Q: What does r2SCAN meta-GGA give for the point defect Al$_{Ni}$ in hcp nickel (P6$_{3}$/mmc) (1 in 36) (remark: doubtful)?
A: The total spin magnetic moment of the cell is 22.23 μB.